DFT results

Crystal & Space group & System & Theory & Remark & Result \\
\hline
W3GeSi5 & Fmm2 & - & DFT-r2SCAN & doubtful: it includes the strain energy of another functional's geometry & E$_{form}$ -0.22 eV/atom \\
Co3 Fe1 Si4 & R3 & - & DFT-PBE & - & N(E) within ~0.2 eV of E$_F$ 0.663 states/eV per atom; DOS spin polarization near E$_F$ -36.58 %; largest single-site spin moment (m$_{max}$) 0.285 μ_B \\
zirconium chloride (ZrCl$_4$) & P2/c & -3% [100] uniaxial strain, lateral dimensions fixed & PBE+D3(BJ) & - & static ε$_r$ 6.3 \\
Si4GeSn3 & R3m & -0.8% biaxial strain in the (0001) plane & DFT-PBEsol & - & lattice parameter along the a axis 4.090 Å; cell length c 41.36 Å; calculated density 4.498 g/cm³; mean nearest-neighbour distance 2.481 Å; distance from silicon to the closest atom in its first coordination shell 2.353 Å; longest Si bond length in the first coordination shell 2.585 Å \\